Relaxed structures from a DFT study of Au at the Σ7 (321)[-111] symmetric tilt grain boundary in bcc Mo

They can include metastable forms and reference structures, such as a clean host or a free molecule. Learned potentials proposed many of the starting structures, and made any amorphous part.

A periodic cell (AuMo149), relaxed in r2SCAN with the first 20 atoms held:
150
Lattice="7.2764 6.8065 0 -6.3669 6.8065 0 0 0 25.7458" pbc="T T T"
Mo -0.894 1.156 0.536
Mo -4.533 7.961 0.536
Mo -1.804 7.962 0.536
Mo 0.925 7.962 0.536
Mo 3.654 7.962 0.536
Mo -1.869 3.673 0.943
Mo 0.859 3.672 0.943
Mo 3.588 3.673 0.943
Mo -0.05 10.479 0.943
Mo 2.678 10.479 0.943
Mo 0.036 1.312 23.963
Mo -3.602 8.119 23.963
Mo -0.873 8.119 23.963
Mo 1.855 8.119 23.963
Mo 4.584 8.119 23.963
Mo -2.767 5.698 24.999
Mo -0.039 5.698 24.999
Mo 2.69 5.698 24.999
Mo 5.419 5.698 24.999
Mo 1.78 12.504 24.999
Mo -5.472 6.01 2.043
Mo -2.743 6.011 2.046
Mo -0.013 6.009 2.041
Mo 2.716 6.01 2.043
Mo 5.445 6.011 2.042
Mo -0.017 1.707 2.893
Mo -3.659 8.515 2.897
Mo -0.927 8.513 2.892
Mo 1.802 8.515 2.893
Mo 4.532 8.514 2.894
Mo -3.644 4.096 3.636
Mo -0.915 4.092 3.635
Mo 1.813 4.097 3.638
Mo -1.822 10.903 3.632
Mo 0.905 10.903 3.636
Mo -4.572 6.542 4.542
Mo -1.843 6.536 4.532
Mo 0.884 6.538 4.53
Mo 3.617 6.538 4.534
Mo 6.345 6.543 4.536
Mo -1.838 2.18 5.377
Mo 0.889 2.18 5.383
Mo -2.749 8.986 5.366
Mo -0.023 8.986 5.37
Mo 2.713 8.984 5.367
Mo -2.744 4.601 6.19
Mo -0.014 4.604 6.191
Mo 2.718 4.601 6.179
Mo -0.917 11.41 6.185
Mo 1.811 11.409 6.186
Mo -0.924 7.045 7.04
Mo 1.808 7.05 7.037
Mo 4.534 7.045 7.045
Mo -3.653 7.051 7.048
Mo -0.013 0.246 7.057
Mo -0.928 2.669 7.925
Mo 1.809 2.681 7.915
Mo -1.838 9.48 7.899
Mo 0.907 9.476 7.896
Mo 3.625 9.477 7.924
Mo -4.559 5.085 8.695
Mo -1.838 5.083 8.683
Mo 0.89 5.084 8.676
Mo 3.62 5.076 8.681
Mo 0 11.894 8.683
Mo -2.737 7.562 9.546
Mo -0.005 7.567 9.539
Mo 5.448 7.547 9.567
Mo -5.44 7.603 9.592
Mo 2.719 7.555 9.561
Mo -2.722 3.12 10.55
Mo -0.804 9.912 10.464
Mo -0.045 3.149 10.553
Mo 1.838 9.931 10.553
Au 2.854 3.155 10.919
Mo -3.688 5.55 11.073
Mo 4.487 5.503 11.073
Mo -0.977 5.569 11.065
Mo 1.725 5.606 11.05
Mo 0.852 12.351 11.068
Mo -0.901 1.103 12.133
Mo -1.799 7.929 12.113
Mo 0.935 7.929 12.138
Mo 3.672 7.918 12.125
Mo -4.586 7.844 12.22
Mo -2.75 5.596 13.391
Mo -0.033 5.589 13.384
Mo 2.692 5.606 13.383
Mo 5.436 5.61 13.392
Mo 1.793 12.356 13.39
Mo -1.793 3.095 13.857
Mo 0.921 3.086 13.881
Mo -2.706 9.908 13.889
Mo 0.009 9.904 13.856
Mo 2.765 9.89 13.852
Mo -4.544 7.546 14.933
Mo -1.822 7.565 14.91
Mo 0.905 7.567 14.913
Mo 3.636 7.559 14.913
Mo 6.372 7.553 14.914
Mo -3.634 5.076 15.769
Mo -0.905 5.084 15.764
Mo 1.818 5.086 15.767
Mo 4.545 5.081 15.762
Mo 0.91 11.88 15.774
Mo -0.003 2.689 16.515
Mo 2.725 2.693 16.52
Mo -0.915 9.496 16.52
Mo 1.813 9.496 16.517
Mo 4.546 9.494 16.516
Mo -5.441 7.064 17.415
Mo -2.713 7.066 17.416
Mo 0.011 7.067 17.412
Mo 2.741 7.064 17.41
Mo 5.47 7.066 17.411
Mo -1.805 4.627 18.249
Mo 0.921 4.628 18.249
Mo 3.649 4.629 18.249
Mo 0.011 11.434 18.25
Mo 2.742 11.432 18.251
Mo -0.906 2.212 19.068
Mo 1.822 2.212 19.068
Mo -1.816 9.018 19.068
Mo 0.914 9.018 19.068
Mo 3.642 9.018 19.067
Mo -3.629 6.578 19.926
Mo -0.901 6.579 19.925
Mo 1.826 6.58 19.925
Mo 4.555 6.579 19.924
Mo 0.918 13.385 19.925
Mo -2.718 4.156 20.794
Mo 0.01 4.156 20.796
Mo 2.738 4.156 20.796
Mo -0.9 10.963 20.794
Mo 1.83 10.962 20.795
Mo 0.913 1.747 21.574
Mo -2.725 8.555 21.574
Mo 0.003 8.554 21.574
Mo 2.732 8.554 21.573
Mo 5.461 8.554 21.573
Mo -4.55 6.091 22.439
Mo -1.821 6.09 22.44
Mo 0.907 6.091 22.439
Mo 3.636 6.092 22.439
Mo 6.365 6.091 22.438
Mo -0.917 3.72 23.409
Mo 1.811 3.72 23.41
Mo -1.827 10.526 23.409
Mo 0.901 10.527 23.409
Mo 3.63 10.527 23.409

A slab (AuMo149), relaxed in r2SCAN with the first 20 atoms held:
150
Lattice="7.2764 6.8065 0 -6.3669 6.8065 0 0 0 37.22" pbc="T T F"
Mo 0.014 1.483 17.141
Mo -3.624 8.29 17.141
Mo -0.895 8.29 17.141
Mo 1.833 8.29 17.141
Mo 4.562 8.29 17.141
Mo -2.746 5.765 18.059
Mo -0.018 5.765 18.059
Mo 2.711 5.765 18.059
Mo 5.44 5.765 18.059
Mo 1.801 12.571 18.059
Mo -0.871 1.008 19.441
Mo -4.51 7.814 19.441
Mo -1.781 7.814 19.441
Mo 0.948 7.814 19.441
Mo 3.676 7.814 19.441
Mo -1.858 3.556 19.504
Mo 0.871 3.555 19.504
Mo 3.599 3.556 19.504
Mo -0.039 10.362 19.504
Mo 2.69 10.362 19.504
Au 2.621 5.773 6.276
Mo -2.735 5.77 6.491
Mo -0.169 5.792 6.494
Mo 5.524 5.771 6.506
Mo 1.814 12.569 6.515
Mo -0.033 10.188 7.248
Mo -1.843 3.38 7.253
Mo 0.902 3.412 7.256
Mo -2.71 10.136 7.269
Mo 2.686 10.186 7.25
Mo -0.888 0.954 7.952
Mo 0.924 7.717 7.968
Mo -4.548 7.758 7.95
Mo -1.825 7.771 7.964
Mo 3.676 7.788 7.975
Mo -3.605 5.325 8.834
Mo -0.901 5.322 8.825
Mo 4.561 5.335 8.798
Mo 0.947 12.133 8.833
Mo 1.824 5.324 8.875
Mo 0.035 2.891 9.648
Mo 2.775 2.9 9.649
Mo -2.695 2.891 9.656
Mo -0.861 9.705 9.659
Mo 1.856 9.697 9.661
Mo -5.423 7.272 10.506
Mo -2.702 7.279 10.502
Mo 0.024 7.277 10.497
Mo 2.761 7.267 10.492
Mo 5.488 7.27 10.5
Mo -1.808 4.831 11.377
Mo 0.922 4.83 11.351
Mo 3.655 4.829 11.368
Mo 0.005 11.638 11.363
Mo 2.739 11.636 11.373
Mo -0.901 2.407 12.197
Mo 1.826 2.406 12.199
Mo -1.812 9.207 12.205
Mo 0.919 9.207 12.201
Mo 3.645 9.2 12.196
Mo -3.633 6.778 13.044
Mo -0.901 6.771 13.035
Mo 1.825 6.777 13.031
Mo 4.553 6.778 13.039
Mo 0.916 13.584 13.039
Mo -2.718 4.347 13.895
Mo 0.011 4.345 13.905
Mo 2.736 4.346 13.889
Mo -0.896 11.154 13.892
Mo 1.831 11.152 13.892
Mo 0.917 1.925 14.706
Mo -2.719 8.733 14.704
Mo 0.01 8.731 14.705
Mo 2.738 8.732 14.705
Mo 5.465 8.731 14.706
Mo -4.548 6.285 15.544
Mo -1.821 6.285 15.546
Mo 0.91 6.285 15.544
Mo 3.637 6.284 15.542
Mo 6.367 6.284 15.542
Mo -0.894 3.863 16.468
Mo 1.837 3.863 16.478
Mo -1.805 10.67 16.473
Mo 0.923 10.67 16.473
Mo 3.652 10.669 16.473
Mo -2.747 5.811 20.866
Mo -0.018 5.811 20.866
Mo 2.71 5.811 20.866
Mo 5.439 5.811 20.866
Mo 1.801 12.617 20.866
Mo 0.007 1.533 21.752
Mo -3.631 8.339 21.751
Mo -0.902 8.339 21.752
Mo 1.827 8.339 21.752
Mo 4.555 8.339 21.751
Mo -3.625 3.909 22.44
Mo -0.897 3.908 22.44
Mo 1.832 3.909 22.439
Mo -1.806 10.715 22.44
Mo 0.922 10.715 22.44
Mo -4.559 6.335 23.366
Mo -1.83 6.335 23.366
Mo 0.899 6.335 23.366
Mo 3.627 6.335 23.366
Mo 6.356 6.335 23.366
Mo -1.827 1.974 24.19
Mo 0.902 1.974 24.19
Mo -2.736 8.78 24.19
Mo -0.008 8.781 24.19
Mo 2.721 8.78 24.19
Mo -2.73 4.389 25.005
Mo -0.001 4.389 25.005
Mo 2.727 4.389 25.005
Mo -0.911 11.195 25.005
Mo 1.818 11.196 25.005
Mo -0.003 0.015 25.859
Mo -3.641 6.822 25.859
Mo -0.913 6.822 25.859
Mo 1.816 6.822 25.859
Mo 4.544 6.822 25.859
Mo -0.891 2.458 26.721
Mo 1.837 2.458 26.721
Mo -1.801 9.264 26.721
Mo 0.928 9.264 26.721
Mo 3.656 9.264 26.721
Mo -4.52 4.883 27.568
Mo -1.791 4.883 27.567
Mo 0.937 4.883 27.568
Mo 3.666 4.883 27.568
Mo 0.028 11.69 27.568
Mo -5.436 7.319 28.402
Mo -2.707 7.319 28.402
Mo 0.022 7.319 28.402
Mo 2.75 7.319 28.402
Mo 5.479 7.319 28.402
Mo -2.73 2.939 29.27
Mo -0.002 2.939 29.27
Mo 2.727 2.939 29.27
Mo -0.911 9.745 29.27
Mo 1.817 9.745 29.27
Mo -3.69 5.364 29.974
Mo -0.962 5.364 29.974
Mo 1.767 5.364 29.974
Mo 4.496 5.364 29.974
Mo 0.857 12.17 29.974
Mo -4.571 7.762 30.718
Mo -1.843 7.762 30.718
Mo 0.886 7.762 30.718
Mo 3.615 7.762 30.718
Mo 6.343 7.762 30.718

A slab (AuMo150), relaxed in r2SCAN with the first 20 atoms held:
151
Lattice="7.2764 6.8065 0 -6.3669 6.8065 0 0 0 37.22" pbc="T T F"
Mo 0.014 1.483 17.141
Mo -3.624 8.29 17.141
Mo -0.895 8.29 17.141
Mo 1.833 8.29 17.141
Mo 4.562 8.29 17.141
Mo -2.746 5.765 18.059
Mo -0.018 5.765 18.059
Mo 2.711 5.765 18.059
Mo 5.44 5.765 18.059
Mo 1.801 12.571 18.059
Mo -0.871 1.008 19.441
Mo -4.51 7.814 19.441
Mo -1.781 7.814 19.441
Mo 0.948 7.814 19.441
Mo 3.676 7.814 19.441
Mo -1.858 3.556 19.504
Mo 0.871 3.555 19.504
Mo 3.599 3.556 19.504
Mo -0.039 10.362 19.504
Mo 2.69 10.362 19.504
Au -0.054 1.39 5.562
Mo -2.738 5.748 6.488
Mo 0.005 5.774 6.497
Mo 2.756 5.794 6.511
Mo 5.47 5.835 6.474
Mo 1.85 12.539 6.479
Mo -1.846 3.366 7.203
Mo 0.896 3.427 7.216
Mo 3.625 3.401 7.241
Mo -0.031 10.201 7.245
Mo 2.71 10.156 7.245
Mo -4.513 7.75 7.913
Mo -1.808 7.763 7.945
Mo 6.341 7.734 8.036
Mo 0.913 7.757 7.954
Mo 3.638 7.753 7.984
Mo -3.591 5.318 8.816
Mo -0.871 5.327 8.809
Mo 1.861 5.34 8.832
Mo 4.576 5.32 8.834
Mo 0.949 12.131 8.817
Mo 0.041 2.899 9.646
Mo 2.766 2.896 9.645
Mo -2.69 2.902 9.665
Mo -0.867 9.708 9.652
Mo 1.861 9.707 9.66
Mo -5.415 7.27 10.498
Mo -2.701 7.273 10.487
Mo 0.027 7.273 10.497
Mo 2.753 7.27 10.506
Mo 5.482 7.263 10.526
Mo -1.809 4.832 11.368
Mo 0.92 4.83 11.363
Mo 3.651 4.828 11.367
Mo 0.016 11.638 11.371
Mo 2.741 11.642 11.371
Mo -0.895 2.401 12.198
Mo 1.831 2.401 12.196
Mo -1.809 9.208 12.197
Mo 0.919 9.207 12.201
Mo 3.648 9.21 12.203
Mo -3.629 6.779 13.038
Mo -0.903 6.779 13.036
Mo 1.825 6.779 13.041
Mo 4.555 6.78 13.04
Mo 0.92 13.586 13.042
Mo -2.713 4.348 13.891
Mo 0.015 4.348 13.893
Mo 2.741 4.346 13.894
Mo -0.895 11.152 13.893
Mo 1.834 11.154 13.893
Mo 0.92 1.927 14.704
Mo -2.719 8.733 14.704
Mo 0.009 8.734 14.705
Mo 2.738 8.734 14.708
Mo 5.469 8.735 14.707
Mo -4.545 6.285 15.543
Mo -1.818 6.285 15.543
Mo 0.91 6.285 15.543
Mo 3.64 6.284 15.544
Mo 6.368 6.285 15.544
Mo -0.895 3.864 16.473
Mo 1.834 3.863 16.472
Mo -1.804 10.669 16.475
Mo 0.924 10.67 16.474
Mo 3.653 10.671 16.474
Mo -2.748 5.81 20.866
Mo -0.019 5.81 20.866
Mo 2.709 5.81 20.866
Mo 5.438 5.81 20.866
Mo 1.799 12.617 20.866
Mo 0.006 1.531 21.752
Mo -3.632 8.338 21.752
Mo -0.903 8.338 21.752
Mo 1.825 8.338 21.752
Mo 4.554 8.338 21.752
Mo -3.627 3.907 22.44
Mo -0.899 3.907 22.44
Mo 1.83 3.907 22.44
Mo -1.808 10.713 22.439
Mo 0.921 10.713 22.44
Mo -4.56 6.332 23.366
Mo -1.832 6.332 23.366
Mo 0.897 6.332 23.366
Mo 3.626 6.332 23.366
Mo 6.354 6.332 23.366
Mo -1.829 1.971 24.19
Mo 0.9 1.972 24.19
Mo -2.738 8.778 24.19
Mo -0.01 8.778 24.19
Mo 2.719 8.778 24.19
Mo -2.732 4.386 25.005
Mo -0.003 4.386 25.005
Mo 2.726 4.386 25.005
Mo -0.913 11.193 25.005
Mo 1.816 11.193 25.005
Mo -0.005 0.012 25.859
Mo -3.643 6.818 25.859
Mo -0.915 6.819 25.859
Mo 1.814 6.818 25.859
Mo 4.543 6.818 25.859
Mo -0.893 2.454 26.721
Mo 1.835 2.454 26.721
Mo -1.803 9.261 26.721
Mo 0.926 9.261 26.721
Mo 3.655 9.261 26.721
Mo -4.522 4.88 27.567
Mo -1.794 4.88 27.567
Mo 0.935 4.88 27.567
Mo 3.664 4.88 27.567
Mo 0.026 11.686 27.567
Mo -5.438 7.315 28.402
Mo -2.709 7.315 28.402
Mo 0.019 7.315 28.402
Mo 2.748 7.315 28.402
Mo 5.477 7.315 28.402
Mo -2.733 2.935 29.27
Mo -0.004 2.935 29.27
Mo 2.725 2.935 29.27
Mo -0.913 9.741 29.27
Mo 1.815 9.741 29.27
Mo -3.693 5.36 29.974
Mo -0.964 5.36 29.974
Mo 1.765 5.36 29.974
Mo 4.493 5.36 29.974
Mo 0.855 12.166 29.974
Mo -4.574 7.758 30.718
Mo -1.845 7.758 30.718
Mo 0.884 7.758 30.718
Mo 3.612 7.758 30.718
Mo 6.341 7.758 30.718

A slab (AuMo150), relaxed in r2SCAN with the first 20 atoms held:
151
Lattice="7.2764 6.8065 0 -6.3669 6.8065 0 0 0 37.22" pbc="T T F"
Mo 0.014 1.483 17.141
Mo -3.624 8.29 17.141
Mo -0.895 8.29 17.141
Mo 1.833 8.29 17.141
Mo 4.562 8.29 17.141
Mo -2.746 5.765 18.059
Mo -0.018 5.765 18.059
Mo 2.711 5.765 18.059
Mo 5.44 5.765 18.059
Mo 1.801 12.571 18.059
Mo -0.871 1.008 19.441
Mo -4.51 7.814 19.441
Mo -1.781 7.814 19.441
Mo 0.948 7.814 19.441
Mo 3.676 7.814 19.441
Mo -1.858 3.556 19.504
Mo 0.871 3.555 19.504
Mo 3.599 3.556 19.504
Mo -0.039 10.362 19.504
Mo 2.69 10.362 19.504
Au -1.223 4.203 4.734
Mo -2.788 5.758 6.466
Mo 0.059 5.794 6.506
Mo 2.712 5.788 6.508
Mo 5.452 5.76 6.504
Mo 1.835 12.579 6.496
Mo -1.857 3.332 7.248
Mo 0.876 3.364 7.209
Mo 3.601 3.376 7.245
Mo -0.04 10.188 7.242
Mo 2.695 10.19 7.259
Mo -1.816 7.751 7.942
Mo 3.646 7.75 7.969
Mo -4.524 7.757 7.952
Mo 0.926 7.778 7.968
Mo 6.375 7.753 7.954
Mo -3.607 5.329 8.827
Mo -0.873 5.323 8.806
Mo 1.857 5.328 8.828
Mo 4.585 5.328 8.824
Mo 0.946 12.142 8.824
Mo 0.041 2.899 9.648
Mo 2.761 2.9 9.648
Mo -2.695 2.891 9.678
Mo -0.875 9.708 9.655
Mo 1.859 9.706 9.657
Mo -5.426 7.275 10.502
Mo -2.697 7.271 10.495
Mo 0.029 7.272 10.498
Mo 2.76 7.27 10.506
Mo 5.489 7.273 10.504
Mo -1.807 4.833 11.367
Mo 0.918 4.833 11.368
Mo 3.649 4.832 11.371
Mo 0.013 11.638 11.369
Mo 2.741 11.641 11.366
Mo -0.898 2.403 12.203
Mo 1.829 2.404 12.199
Mo -1.81 9.209 12.198
Mo 0.917 9.21 12.201
Mo 3.649 9.211 12.199
Mo -3.63 6.781 13.037
Mo -0.904 6.78 13.038
Mo 1.824 6.779 13.039
Mo 4.555 6.779 13.042
Mo 0.917 13.588 13.039
Mo -2.716 4.348 13.891
Mo 0.013 4.348 13.891
Mo 2.742 4.347 13.892
Mo -0.896 11.154 13.893
Mo 1.832 11.154 13.895
Mo 0.919 1.928 14.705
Mo -2.719 8.734 14.705
Mo 0.008 8.733 14.705
Mo 2.737 8.733 14.706
Mo 5.467 8.734 14.706
Mo -4.547 6.285 15.543
Mo -1.818 6.286 15.542
Mo 0.91 6.285 15.543
Mo 3.639 6.285 15.543
Mo 6.368 6.285 15.544
Mo -0.896 3.864 16.472
Mo 1.833 3.864 16.472
Mo -1.805 10.67 16.472
Mo 0.924 10.67 16.473
Mo 3.653 10.67 16.474
Mo -2.748 5.81 20.866
Mo -0.019 5.81 20.866
Mo 2.71 5.81 20.867
Mo 5.438 5.81 20.866
Mo 1.799 12.617 20.866
Mo 0.007 1.531 21.752
Mo -3.632 8.337 21.752
Mo -0.903 8.337 21.752
Mo 1.826 8.338 21.752
Mo 4.554 8.338 21.752
Mo -3.627 3.906 22.439
Mo -0.898 3.906 22.44
Mo 1.831 3.906 22.439
Mo -1.807 10.713 22.44
Mo 0.921 10.713 22.439
Mo -4.56 6.332 23.366
Mo -1.831 6.332 23.366
Mo 0.897 6.332 23.366
Mo 3.626 6.332 23.366
Mo 6.355 6.332 23.366
Mo -1.828 1.971 24.19
Mo 0.9 1.971 24.19
Mo -2.738 8.777 24.19
Mo -0.009 8.777 24.19
Mo 2.719 8.777 24.19
Mo -2.731 4.386 25.006
Mo -0.003 4.386 25.005
Mo 2.726 4.386 25.005
Mo -0.912 11.192 25.005
Mo 1.817 11.192 25.006
Mo -0.005 0.011 25.859
Mo -3.643 6.818 25.859
Mo -0.914 6.818 25.859
Mo 1.814 6.818 25.859
Mo 4.543 6.818 25.859
Mo -0.893 2.454 26.721
Mo 1.836 2.454 26.721
Mo -1.802 9.26 26.721
Mo 0.926 9.26 26.721
Mo 3.655 9.26 26.722
Mo -4.522 4.879 27.568
Mo -1.793 4.879 27.568
Mo 0.936 4.879 27.568
Mo 3.664 4.879 27.568
Mo 0.026 11.685 27.568
Mo -5.437 7.314 28.402
Mo -2.708 7.314 28.402
Mo 0.02 7.314 28.402
Mo 2.749 7.314 28.402
Mo 5.477 7.314 28.402
Mo -2.732 2.933 29.27
Mo -0.003 2.933 29.27
Mo 2.726 2.933 29.27
Mo -0.913 9.74 29.27
Mo 1.816 9.74 29.27
Mo -3.692 5.359 29.974
Mo -0.963 5.359 29.974
Mo 1.765 5.359 29.974
Mo 4.494 5.359 29.974
Mo 0.856 12.165 29.974
Mo -4.573 7.757 30.718
Mo -1.844 7.756 30.718
Mo 0.884 7.757 30.718
Mo 3.613 7.757 30.719
Mo 6.342 7.757 30.719

A slab (AuMo149), relaxed in r2SCAN with the first 20 atoms held:
150
Lattice="7.2764 6.8065 0 -6.3669 6.8065 0 0 0 37.22" pbc="T T F"
Mo 0.014 1.483 17.141
Mo -3.624 8.29 17.141
Mo -0.895 8.29 17.141
Mo 1.833 8.29 17.141
Mo 4.562 8.29 17.141
Mo -2.746 5.765 18.059
Mo -0.018 5.765 18.059
Mo 2.711 5.765 18.059
Mo 5.44 5.765 18.059
Mo 1.801 12.571 18.059
Mo -0.871 1.008 19.441
Mo -4.51 7.814 19.441
Mo -1.781 7.814 19.441
Mo 0.948 7.814 19.441
Mo 3.676 7.814 19.441
Mo -1.858 3.556 19.504
Mo 0.871 3.555 19.504
Mo 3.599 3.556 19.504
Mo -0.039 10.362 19.504
Mo 2.69 10.362 19.504
Mo -2.734 5.781 6.503
Mo -0.006 5.781 6.503
Mo 2.723 5.781 6.503
Mo 5.452 5.781 6.503
Mo 1.813 12.587 6.503
Mo -1.852 3.381 7.245
Mo 0.876 3.381 7.245
Mo 3.605 3.381 7.245
Mo -0.033 10.188 7.245
Mo 2.695 10.188 7.245
Mo -4.537 7.763 7.954
Mo -1.808 7.763 7.954
Mo 0.921 7.763 7.954
Mo 3.649 7.763 7.954
Mo 6.378 7.763 7.954
Mo -3.6 5.334 8.82
Mo -0.872 5.334 8.82
Mo 1.857 5.334 8.82
Mo 4.586 5.334 8.82
Mo 0.947 12.14 8.82
Mo -2.687 2.903 9.652
Mo 0.042 2.903 9.652
Mo 2.77 2.903 9.652
Mo -0.868 9.709 9.652
Mo 1.861 9.709 9.652
Mo -5.423 7.275 10.5
Mo -2.695 7.275 10.5
Mo 0.034 7.276 10.5
Mo 2.763 7.275 10.5
Mo 5.491 7.275 10.5
Mo -1.807 4.836 11.368
Mo 0.922 4.836 11.368
Mo 3.651 4.836 11.368
Mo 0.013 11.642 11.368
Mo 2.741 11.643 11.368
Mo -0.898 2.406 12.2
Mo 1.831 2.406 12.2
Mo -1.808 9.213 12.2
Mo 0.921 9.213 12.2
Mo 3.65 9.212 12.2
Mo -3.63 6.783 13.039
Mo -0.901 6.783 13.039
Mo 1.828 6.783 13.039
Mo 4.556 6.783 13.039
Mo 0.918 13.59 13.039
Mo -2.714 4.35 13.891
Mo 0.015 4.35 13.891
Mo 2.744 4.35 13.891
Mo -0.894 11.157 13.891
Mo 1.834 11.156 13.891
Mo 0.92 1.93 14.705
Mo -2.718 8.736 14.704
Mo 0.011 8.736 14.705
Mo 2.739 8.736 14.705
Mo 5.468 8.737 14.705
Mo -4.546 6.286 15.543
Mo -1.817 6.286 15.543
Mo 0.912 6.287 15.543
Mo 3.641 6.287 15.543
Mo 6.369 6.286 15.543
Mo -0.894 3.865 16.473
Mo 1.834 3.865 16.473
Mo -1.804 10.671 16.474
Mo 0.924 10.671 16.474
Mo 3.653 10.671 16.473
Mo -2.746 5.807 20.863
Mo -0.023 5.808 20.867
Mo 2.706 5.808 20.868
Mo 5.436 5.81 20.867
Mo 1.798 12.619 20.874
Mo 0.004 1.531 21.751
Mo -3.633 8.338 21.751
Mo -0.907 8.335 21.754
Mo 1.821 8.335 21.754
Mo 4.551 8.336 21.751
Mo -3.631 3.903 22.439
Mo -0.9 3.904 22.444
Mo 1.83 3.903 22.44
Mo -1.812 10.711 22.44
Mo 0.916 10.709 22.441
Mo -4.563 6.327 23.355
Mo -1.84 6.329 23.369
Mo 0.895 6.332 23.366
Mo 3.622 6.329 23.366
Mo 6.348 6.33 23.364
Mo -1.832 1.967 24.186
Mo 0.9 1.959 24.196
Mo -2.741 8.772 24.2
Mo -0.015 8.774 24.192
Mo 2.717 8.773 24.19
Mo -2.736 4.386 25.008
Mo -0.008 4.382 25.002
Mo 2.722 4.382 25.005
Mo -0.918 11.182 25.011
Mo 1.812 11.195 25.009
Mo -0.007 0.008 25.853
Mo -3.644 6.812 25.876
Mo -0.911 6.813 25.862
Mo 1.805 6.817 25.866
Mo 4.54 6.814 25.856
Mo -0.9 2.459 26.721
Mo 1.825 2.458 26.728
Mo -1.807 9.252 26.732
Mo 0.922 9.257 26.722
Mo 3.655 9.26 26.717
Mo -4.529 4.871 27.574
Mo -1.789 4.879 27.574
Mo 0.942 4.877 27.563
Mo 3.659 4.87 27.561
Mo 0.017 11.676 27.565
Mo -5.466 7.305 28.397
Mo -2.743 7.307 28.351
Mo -0.006 7.319 28.426
Mo 2.748 7.311 28.39
Mo 5.473 7.309 28.391
Mo -0.882 9.772 29.249
Mo -2.744 2.932 29.276
Mo -0.022 2.944 29.264
Mo 2.73 2.895 29.258
Mo 1.825 9.74 29.276
Mo -0.912 5.31 29.951
Mo -3.668 5.391 29.966
Mo 1.765 5.364 29.972
Mo 4.484 5.362 29.972
Mo 0.865 12.169 29.968
Mo 3.615 7.742 30.707
Mo -4.73 7.771 30.724
Mo 0.955 7.752 30.718
Mo 6.34 7.75 30.732
Au -1.944 7.756 30.947
